Computed values

compound & space group & system & method & remark & result \\
\hline
heterobilayer of HfSSe over HfSe₂, stacked AbC AcB, with atomic planes S, Hf, Se from the bottom up in the upper layer & - & stacking notation starts at the bottom, capitals mark anions, common in-plane lattice imposed on the layers & optB86b-vdW & not checked against measurements; sensitive to the choice of valence shells & interlayer distance between facing atomic planes 3.076 Å \\
Q³ α-cristobalite SiO₂(101) surface (4.9 SiOH nm⁻²) & - & band of the torsion of OH bonded to Si (one mode per cell) at the reacting site before the step O-HfBr3* + NH3 → O-HfBr2(NH2)* + HBr (earlier: HfBr4 binds at O-H and loses Br as HBr), computational cell 1.6 nm² in area & rev-vdW-DF2 & not checked against measurements & IR intensity per cell with the field normal to the surface 0.6 km/mol \\
amorphous HfO₂/amorphous InGaZn₄O₇ heterostructure & - & O vacancy with 2 N in place of 2 O beside it (charge +6; 1.3 Å into the amorphous InGaZn4O7 from the interface; nearest its centre are N at 1.5 Å, N at 1.9 Å and O at 1.9 Å) in a stack & PBEsol on HSE06 geometries & atoms' shifts narrowly missed their lab check; one small model of the interface; includes a wider rearrangement of the stack; an unsure alignment; atoms move off their sites; the defect has rebonded away from its first site & initial-state Zn 2p binding energy shift due to the defect, for a single atom 3.8 Å from the defect centre 0.96 eV; defect-induced initial-state O 1s binding-energy shift for one atom 3.8 Å from the defect center (lower-valued of 2 site types at that distance) 0.68 eV; initial-state contribution to the defect-induced O 1s binding-energy shift ΔEB of an individual atom 3.8 Å from the defect center (algebraically higher of 2 distinct shifts at that distance) 0.94 eV; initial-state O 1s binding energy shift due to the defect, for a single atom 3.9 Å from the defect centre 0.38 eV; initial-state O 1s binding energy shift due to the defect, for a single atom 4.1 Å from the defect centre -0.13 eV; initial-state Hf 4f binding energy shift due to the defect, for a single atom 4.1 Å from the defect centre 0.80 eV \\
HI adsorbed on Rh(111) precovered with 1.9 (EtCp) per nm² & - & 1.57 nm² cell & optB88-vdW//rev-vdW-DF2 & the same calculation in rev-vdW-DF2 missed its lab check on clean surfaces & binding energy to the surface (negative if bound) -0.57 eV \\
monoclinic (P21/c) Hf0.5Zr0.5O2 with Tb on 6.25% of the cation sites and compensating vacancies on 1.56% of the O sites & - & stress-free, one quasi-random Hf15Zr15Tb2O63 cell & r2SCAN+rVV10 & not checked against measurements & ε∞ (mean) 4.65 \\
Co(0001) clean surface & - & reaction CCTBA → CO* + C11H10Co2O5* (dissociative adsorption), slab model with a 0.84 nm² lateral cell & RPBE//r2SCAN+rVV10 & not checked against measurements & ΔE_ads before reaction (negative if bound) 0.23 eV; reaction energy ΔE, separated reactants → product 0.24 eV; reaction energy relative to the separated reactants, product at the best site found -0.75 eV \\
Si(100)-(2×1)-H phase with all dimers doubly occupied as H–Si–Si–H & - & band of the bend of CH bonded to two C (mixed with the C-C stretch of CH bonded to two C; the highest in wavenumber of 7 such; one mode per cell) at the reacting site after the step Si-H* + CoCp2 → Si-C5H5* + CoH(C5H5), computational cell 1.2 nm² in area & DFT (PBEsol) & not checked against measurements; the product may have lower forms; rough, from few k-points & IR band intensity per simulation cell (sum over both field directions parallel to the surface) 4.6 km/mol \\
gallium(III) nitride (GaN) & - & rhodium replacing gallium (Rh_Ga), charge +1, spin 1/2, about C1 symmetry, nucleus: N with 3 Ga at 1.94 to 1.99 Å and 1 Rh at 1.98 Å, 1.98 Å from the atom with the most spin & DD-PBE0 on HSE06 geometries & - & isotropic part of the nitrogen-14 hyperfine tensor 16.5 MHz; axial part b of the ¹⁴N hyperfine interaction (A∥ = a_iso + 2b) 7.18 MHz; ¹⁴N quadrupole coupling constant e²qQ/h 1.49 MHz; net unpaired spin inside the atomic Voronoi polyhedron 0.128 electrons \\
amorphous In-Ga-Zn oxide (In:Ga:Zn = 1:3:2) & - & O atom (bonded to 1 In, 1 Ga and 1 Zn; 2.35 Å from the defect) at an O vacancy holding one H (charge -1; as H on metal; the missing O was bonded to 2 Ga and 1 Zn; nearest metals Ga at 1.6 Å, Zn at 1.7 Å, Ga at 1.9 Å, Ga at 2.9 Å and Zn at 3.4 Å) & LAK on r2SCAN geometries & such values missed their lab check; a learned potential made the glass; it may ionize in a larger cell; metals trap two of the electrons, and in HSE06 such forms are almost never as stable as charge +1 & NQCC C_Q for ¹⁷O 5.14 MHz \\
cubic aluminium antimonide (AlSb) & F4̄3m & tensile axis ∥ [110], all other σij = 0 & RPBE & the same calculation in r2SCAN missed its lab check & ideal strength in tension (first peak of the true stress vs. strain curve) 9.23 GPa \\
beta-gallia & C2/m & lithium replacing gallium (Li_Ga), charge -1, spin 1/2, on the Ga site with 4 O at a mean 1.84 Å, about Cs symmetry, nucleus: Ga with 6 O at 1.84 to 2.13 Å, 4.3 Å from the atom with the most spin, mean of 2 alike & HSE06 hybrid DFT & - & ⁶⁹Ga quadrupolar coupling constant CQ -25.8 MHz; electric field gradient asymmetry parameter 0.59; net unpaired spin inside the atomic Voronoi polyhedron 0.000 electrons \\
N₂O* dissociation to NO* + N* on N(CH₃)₂/Mo(110) with 4.5 N(CH₃)₂ species/nm² & - & slab area 1.12 × 10⁻¹⁴ cm² per cell & harmonic transition-state theory on rev-vdW-DF2 & this method missed its lab check on clean surfaces' barriers; the layer rearranges into a higher form than its reference, and a lower one may exist; any barrier to entering the layer is left out; no saddle, as the path falls straight to the products & log10 of the reactive uptake coefficient at 300 °C, excluding site blocking by the layer 0.0 \\
amorphous InGaZnO₄ slab bearing 6.9 OH per square nanometer of surface & - & band of the Ga-O stretch of OH bonded to Ga (the higher in wavenumber of 2 such; one mode per cell) at the reacting site before the step O-HfCl3* + H2O → O-HfCl2(OH)* + HCl (earlier: HfCl4 binds at O-H and loses Cl as HCl), computational cell 1.2 nm² in area & r2SCAN+rVV10 & not checked against measurements; one small patch, and a learned potential made the glass; other bonds also changed, which the equation doesn't show & IR intensity per cell with the field normal to the surface 16 km/mol \\
Sc-doped tetragonal (P42/nmc) HfO₂ with Sc on 6.25% of cation sites and compensating vacancies on 1.56% of O sites & - & polar-phase (111) in-plane lattice, ε∥ = 0%, this phase in its lowest-energy epitaxial orientation, single quasirandom Hf₃₀Sc₂O₆₃ supercell & DFT (PBEsol) & the same calculation in r2SCAN+rVV10 missed its lab check; the tetragonal cell is distorted, and is tetragonal only on average & energy difference from the polar Pca2_1 film, E − E_film(Pca2_1) 43.0 meV per formula unit \\
zinc blende Zn0.67Mg0.33O with Sc on 12.5% of the cation sites and compensating vacancies on 6.25% of the cation sites & - & stress-free, one quasi-random Zn23Mg16Sc6O48 cell & DFT-LDA & not checked against measurements & energy relative to the wurtzite-type (B4) structure 15.6 meV per formula unit \\
β-Si₃N₄(0001) with 6.0 Si-H and 6.0 NH per nm² & - & etch step (*N)2(*NH)SiH + HF(g) + NH3(g) → (*N)2(*NH)SiF + H2(g) + NH3(g) (HF replacing H, with NH3 as the proton's relay), simulation box with 1.50 nm² in-plane area & RPBE//r2SCAN+rVV10 & r2SCAN+rVV10 missed its lab check on barriers; a higher saddle may lie on the way; the saddle covers only part of the step & energy barrier from the adsorbed reactants to the transition state 1.62 eV; ΔE‡ measured from the separated reactants 1.07 eV; reverse barrier from the adsorbed products 2.33 eV \\
CdTe & F-43m & Al on Cd's site at the Cd core of the 30° Shockley partial, Burgers vector 1/6⟨112⟩, line along ⟨110⟩, glide plane (111), core structure: glide set, unreconstructed, one defect per 18.5 Å of line & HSE06 on r2SCAN geometries & the same calculation in r2SCAN missed its lab check in Si; includes the potential of a charged line, which depends on the cell & Eb to the dislocation (Eb > 0 attractive), EF − E_VBM = 0.38 eV -0.15 eV; Eb to the dislocation (Eb > 0 attractive), EF − E_VBM = 1.46 eV 0.76 eV \\
gas-phase H₂O activation by RhH(PF₃)₃ through oxidative addition to yield RhH₂(OH)(PF₃)₃ & - & - & transition-state theory with Eckart tunneling on r2SCAN-D4//ωB97X-D3(BJ) & the same calculation in ωB97M-V missed its lab check on rates; may be far slower at low pressure & common logarithm of the high-pressure limiting rate coefficient in cm³ molecule⁻¹ s⁻¹ at 100 °C -28.1; common logarithm of the high-pressure limiting rate coefficient in cm³ molecule⁻¹ s⁻¹ at 200 °C -25.1; common logarithm of the high-pressure limiting rate coefficient in cm³ molecule⁻¹ s⁻¹ at 300 °C -23.1; common logarithm of the high-pressure limiting rate coefficient in cm³ molecule⁻¹ s⁻¹ at 400 °C -21.6 \\
6-atom Cu cluster on θ-TaN(0001) with a full layer of NH in the sites of the next N & - & - & DFT (PBEsol) & an idealized termination; the same calculation in r2SCAN+rVV10 missed its lab check; reactions weren't searched for, so a lower one may exist & energy of the configuration with broken surface bonds relative to the lowest-energy intact one -2.15 eV \\
a shorted capacitor of polar (Pca21) Hf0.5Zr0.5O2 (001) between Ti-ended TiN(111) electrodes & - & 8 cation planes thick, ordered alloy, rock-salt TiN strained to fit the film, abrupt single-domain model, polarization counted from cubic fluorite, with 1/2 O added and 1/2 H added for each outermost cation at its top interface, polarized toward the top interface & PBEsol with a finer k-mesh on r2SCAN+rVV10 geometries & not checked against measurements; the reference film became distorted at an interface; includes any change in the interface's reconstruction & ΔE (stoichiometric to hydroxylated interface, O₂ and H₂ references, 0 K, uncorrected) -5.84 eV per OH added \\
gas-phase dissociative ionization e⁻ + BCl(NMe2)2 → BCl(NMe2) + NMe2⁺ (rearranged) + 2 e⁻ & - & - & CCSD(T)//ωB97X-D3(BJ) & not checked against measurements & thermodynamic threshold energy at 0 K 10.52 eV \\
baddeleyite (zirconium oxide) & - & iridium replacing zirconium (Ir_Zr), charge -2, spin 1/2, about C1 symmetry, nucleus: Zr with 7 O at 2.05 to 2.34 Å, 3.63 Å from the atom with the most spin & r2SCAN on HSE06 geometries & hardly checked against measurements for such a metal; this charge is never the stable one; the isotropic part is numerically unsure by about 3 MHz; the isotropic part lacks core polarization; in a test radical the isotropic part was over 25% off the all-electron value & isotropic component of the ⁹¹Zr hyperfine tensor -10.7 MHz \\
amorphous In-Ga-O with In:Ga = 1:2 & - & In atom (bonded to 6 O; 3.90 Å from the defect) at an O vacancy (charge +2; the missing O was bonded to 2 Ga; nearest metals Ga at 1.9 Å, Ga at 2.7 Å, Ga at 2.8 Å, In at 2.8 Å and Ga at 3.1 Å) & HSE06 on r2SCAN geometries & such values missed their lab check, which had only other elements; a learned potential made the glass & indium-115 quadrupolar coupling C_Q 168 MHz \\
gas-phase ligand exchange ScCp2Cl + AlCl3 → ScCpCl2 + AlCpCl2 & - & - & PBE0-D3(BJ)//ωB97X-D3(BJ) & not checked against measurements & ΔHr(T = 298 K) 45.0 kJ mol⁻¹ \\
theta-aluminium oxide & - & magnesium-vacancy pair (Mg_Al–Vac_O), lowest-energy structure taken separately for each charge & r2SCAN meta-GGA & its two charges lie on unlike sites or axes; not checked against measurements & (-/+) charge transition level above the VBM 2.89 eV; pressure coefficient of the (+1/-1) charge transition level with respect to the valence band edge -8 meV/GPa; pressure coefficient of the depth of the (+1/-1) charge transition level below the conduction band edge 53 meV/GPa \\
cubic ordered ZnSe₀.₂₅S₀.₇₅ & P4̄3m & manganese interstitial (Mnᵢ), atomically ordered alloy & r2SCAN meta-GGA & - & manganese Bader net charge at a total defect charge of +2 1.13 e; manganese Bader net charge at a total defect charge of +1 0.89 e; manganese Bader net charge at a total defect charge of 0 0.58 e; manganese Bader net charge at a total defect charge of -1 0.81 e \\
bare Ag(111) surface & - & ordered monolayer of the thiol C11H24OS (R-SH → RS* + ½ H2, R = 11-hydroxyundecyl), areal density 5.56 nm⁻², 2-molecule supercell & BEEF-vdW on rev-vdW-DF2 geometries & not checked against measurements & substrate workfunction (WF) before SAM deposition 4.65 eV \\
disilicon dinitride oxide (Si₂N₂O) & - & lattice N atom given an initial recoil energy, sinoite structure with c < b < a, coordination 3 Si, 200-atom supercell at 0 K, recoil ≈3° away from [1̄00], 76° from the nearest bond vector, path missing the N atom 3.9 Å ahead by 0.2 Å & r2SCAN molecular dynamics & not checked against measurements & stored defect energy after relaxation (18.8 eV PKA) 8.21 eV; stored defect energy after relaxation (20.6 eV PKA) 8.21 eV \\
SiH3Cl adsorbed on Si-terminated C54-TiSi2(111) precovered with 1.7 C6H6 per nm² & - & 1.82 nm² cell & rev-vdW-DF2 & a pose with a barely broken bond is lower; an adsorbed state may be short-lived & net Bader charge of the adsorbate -0.38 e; adsorption-induced work function change 0.27 eV; highest adsorbate normal-mode frequency (harmonic approximation) 2100 cm^-1 \\
cation–anion codoped Pca2₁ HfO₂ (Sc on 6.25% of cation sites, H on 3.12% of anion sites) & - & stress-free, Hf₃₀Sc₂O₆₂H₂ SQS supercell, one configuration & DFT (PBEsol) & not checked against measurements & Hill bulk modulus, BH 215 GPa; isotropic aggregate shear modulus, (GV + GR)/2 109 GPa \\
gas-phase ligand exchange TaH3Cp2 + Al(CH3)3 → TaH2(CH3)Cp2 + AlH(CH3)2 & - & - & ωB97X-D3(BJ) & - & ΔS‡(298 K, 1 bar) relative to separated reactants on the singlet surface -195.3 J/(mol K); ZPE correction to the singlet barrier height measured from the isolated reactants 9.0 kJ mol⁻¹ \\
amorphous oxide with a metal composition of In:Ga:Zn = 1:3:6 & - & Zn atom (neighbours O at 1.95, 1.97, 2.00 and 2.01 Å; nearest metal Zn at 2.75 Å), undefected host, quenched structure no. 6 & r2SCAN ΔSCF & not checked against measurements; a learned potential made the glass & zinc 2p core-level binding energy minus its mean value in the film without defects 0.07 eV \\